DFT results

PBEsol on r2SCAN+rVV10 geometries gives rutile-structured TiO2 with 2 scandium substituted for titanium and 1 missing oxygen atom per 8 formula units (most stable configuration found, (110)-oriented film, -2% in-plane biaxial strain, Imm2 symmetry, axes of the ideal rutile cell (a ≤ b)) (remark: this method missed its lab check; for one orientation of the dopants) an optical permittivity along a of 5.57, an optical permittivity along b of 5.57 and an optical permittivity along c of 6.24.
LDA gives MgO in the B1 (NaCl) phase (R-3m phase, (111) film, biaxial strain of +1%, a ≤ b ≤ c in pseudocubic notation) (remark: the same calculation in PBEsol on the r2SCAN+rVV10 structure missed its lab check) an optical permittivity along a of 3.13, an optical permittivity along b of 3.13 and an optical permittivity along c of 3.13.
PBEsol on r2SCAN+rVV10 geometries gives the 12-formula-unit anatase TiO2 cell containing 2 Al_Ti and 1 oxygen vacancy (V_O) (stress-free P1 structure, one SQS configuration, indexed on the ideal anatase cell with a ≤ b) (remark: this method missed its lab check) an optical permittivity along a of 5.80, an optical permittivity along b of 5.45 and an optical permittivity along c of 5.49.
LDA gives rutile-structured TiO2 with 2 yttrium substituted for titanium and 1 missing oxygen atom per 8 formula units (film orientation: (101), in-plane lattice: clamped to RuO2, space group: P1, configuration: lowest in energy found, axes: ideal rutile cell) (remark: the same calculation in PBEsol on the r2SCAN+rVV10 structure missed its lab check; the rutile cell is partly reconstructed) an optical permittivity along a of 5.83, an optical permittivity along b of 5.78 and an optical permittivity along c of 6.16.
GGA-PBEsol gives a (110) superlattice of perovskite SrTiO3 and SrHfO3 (1 and 1 cation planes in turn, stress-free, space group P21, pseudocubic axes a ≤ b) (remark: the same calculation in PBEsol on the r2SCAN+rVV10 structure missed its lab check) an optical permittivity along a of 5.06, an optical permittivity along b of 5.08 and an optical permittivity along c of 4.76.
PBEsol on r2SCAN+rVV10 geometries gives a (111) superlattice composed of the perovskites SrTiO3 and BaTiO3 (2 and 2 cation planes in turn, stress-free, space group Cm, pseudocubic axes a ≤ b ≤ c) (remark: this method missed its lab check) an optical permittivity along a of 6.15, an optical permittivity along b of 6.12 and an optical permittivity along c of 6.07.
LDA gives a (001) superlattice composed of the perovskites SrTiO3 and SrZrO3 (1 and 1 cation planes in turn, stress-free, space group Pc, pseudocubic axes a ≤ b) (remark: the same calculation in PBEsol on the r2SCAN+rVV10 structure missed its lab check; its symmetry isn't settled) an optical permittivity along a of 5.20, an optical permittivity along b of 5.20 and an optical permittivity along c of 5.32.
PBEsol on r2SCAN+rVV10 geometries predicts that SrTiO3 (perovskite, 8 f.u. cell, 4 Ca in place of Sr) (single SQS, (001) film under +1% biaxial strain, space group Pm, pseudocubic axes a ≤ b) (remark: this method missed its lab check; for one orientation of the dopants) has an optical permittivity along a of 5.52, an optical permittivity along b of 5.90 and an optical permittivity along c of 6.05.
LDA predicts that rutile TiO2 with 1 Pb for Ti and 1 O vacancy in 16 formula units (lowest arrangement found, stress-free, space group Cm, the ideal rutile cell's axes a ≤ b) (remark: the same calculation in PBEsol on the r2SCAN+rVV10 structure missed its lab check; the rutile cell is partly reconstructed; the rutile cell can't hold a distortion that may lower it) has an optical permittivity along a of 7.05, an optical permittivity along b of 7.05 and an optical permittivity along c of 8.26.
GGA-PBEsol gives rutile-structured TiO2 with 2 yttrium substituted for titanium and 1 missing oxygen atom per 8 formula units (film orientation: (101), in-plane lattice: clamped to MoO2, space group: P1, configuration: lowest in energy found, axes: ideal rutile cell) (remark: the same calculation in PBEsol on the r2SCAN+rVV10 structure missed its lab check) an optical permittivity along a of 5.20, an optical permittivity along b of 5.39 and an optical permittivity along c of 5.89.
LDA gives rutile TiO2 with 1 Ge for Ti in 8 formula units ((001) film at +2% biaxial strain, space group C2/m, the ideal rutile cell's axes a ≤ b) (remark: the same calculation in PBEsol on the r2SCAN+rVV10 structure missed its lab check) an optical permittivity along a of 6.64, an optical permittivity along b of 6.64 and an optical permittivity along c of 8.22.
PBEsol on r2SCAN+rVV10 geometries predicts that a TiO2/SiO2 superlattice (rutile phase, (001) stacking) (5/1 cation-plane stacking, stress-free, C2/m symmetry, parent rutile axes (a ≤ b)) (remark: this method missed its lab check) has an optical permittivity along a of 6.58, an optical permittivity along b of 6.58 and an optical permittivity along c of 7.86.
PBEsol on r2SCAN+rVV10 geometries predicts that LaYO3 crystallized in a perovskite lattice (relaxed to zero stress, Pnma symmetry, referred to the pseudocubic cell with a ≤ b ≤ c) (remark: this method missed its lab check) has an optical permittivity along a of 4.73, an optical permittivity along b of 4.73 and an optical permittivity along c of 4.49.
PBEsol on r2SCAN+rVV10 geometries gives Sr4Ti3O10 in the Ruddlesden-Popper structure (stress-free, space group Cmce, the ideal Ruddlesden-Popper cell's axes a ≤ b) (remark: this method missed its lab check; its symmetry isn't settled) an optical permittivity along a of 5.75, an optical permittivity along b of 5.75 and an optical permittivity along c of 5.51.
PBEsol on r2SCAN+rVV10 geometries predicts that perovskite LaScO3 ((111) film at -2% biaxial strain, space group P21/c, pseudocubic axes a ≤ b ≤ c) (remark: this method missed its lab check) has an optical permittivity along a of 5.01, an optical permittivity along b of 5.14 and an optical permittivity along c of 5.14.
GGA-PBEsol predicts that the 8-formula-unit anatase TiO2 cell containing 2 Al_Ti and 1 oxygen vacancy (V_O) (lowest arrangement found, (101) film at 0% biaxial strain, space group P-1, the ideal anatase cell's axes) (remark: the same calculation in PBEsol on the r2SCAN+rVV10 structure missed its lab check; the anatase cell is partly reconstructed; for one orientation of the dopants) has an optical permittivity along a of 5.44, an optical permittivity along b of 5.44 and an optical permittivity along c of 5.52.
LDA gives anatase TiO2 with 1 Sr for Ti and 2 interstitial H in 8 formula units (lowest arrangement found, stress-free, space group P2, the ideal anatase cell's axes a ≤ b) (remark: the same calculation in PBEsol on the r2SCAN+rVV10 structure missed its lab check) an optical permittivity along a of 5.92, an optical permittivity along b of 5.92 and an optical permittivity along c of 5.39.
GGA-PBEsol gives SrTiO3 crystallized in a perovskite lattice ((001) layer strained to match the SrVO3 lattice in plane, I4cm symmetry, referred to pseudocubic axes a ≤ b) (remark: the same calculation in PBEsol on the r2SCAN+rVV10 structure missed its lab check) an optical permittivity along a of 6.22, an optical permittivity along b of 6.22 and an optical permittivity along c of 5.72.
PBEsol on r2SCAN+rVV10 geometries predicts that SrTiO3 crystallized in a perovskite lattice (stress-free, space group Cc, pseudocubic axes a ≤ b ≤ c) (remark: this method missed its lab check; its symmetry isn't settled) has an optical permittivity along a of 6.24, an optical permittivity along b of 6.26 and an optical permittivity along c of 6.26.
GGA-PBEsol predicts that rutile-structured TiO2 with 2 scandium substituted for titanium and 1 missing oxygen atom per 8 formula units (lowest arrangement found, (110) film clamped to the lattice of IrO2, space group Imm2, the ideal rutile cell's axes a ≤ b) (remark: the same calculation in PBEsol on the r2SCAN+rVV10 structure missed its lab check; for one orientation of the dopants) has an optical permittivity along a of 5.70, an optical permittivity along b of 5.70 and an optical permittivity along c of 6.29.
PBEsol on r2SCAN+rVV10 geometries predicts that CaHfO3 crystallized in a perovskite lattice (relaxed to zero stress, Pnma symmetry, referred to the pseudocubic cell with a ≤ b ≤ c) (remark: this method missed its lab check) has an optical permittivity along a of 4.39, an optical permittivity along b of 4.46 and an optical permittivity along c of 4.46.
GGA-PBEsol gives perovskite SrTiO3 with 1 Sc for Ti and 1 F for O in 4 formula units (lowest arrangement found, stress-free, space group P1, pseudocubic axes a ≤ b ≤ c) (remark: the same calculation in PBEsol on the r2SCAN+rVV10 structure missed its lab check) an optical permittivity along a of 5.50, an optical permittivity along b of 5.00 and an optical permittivity along c of 5.43.
PBEsol on r2SCAN+rVV10 geometries gives a NaCl-type MgO–CaO superlattice with (111) orientation (repeat unit of 1 + 1 cation layers, cell fully relaxed in R-3m, pseudocubic a, b, c from shortest to longest) (remark: this method missed its lab check) an optical permittivity along a of 3.66, an optical permittivity along b of 3.66 and an optical permittivity along c of 3.66.
PBEsol on r2SCAN+rVV10 geometries gives rutile-type TiO2 with 1 substitutional Be on the Ti sublattice and 2 interstitial H per 16-formula-unit cell (most stable ordering identified (P1), optimized at zero stress, undistorted rutile axes labeled so that a ≤ b) (remark: this method missed its lab check; the rutile cell is partly reconstructed; the rutile cell can't hold a distortion that may lower it) an optical permittivity along a of 6.63, an optical permittivity along b of 6.72 and an optical permittivity along c of 7.82.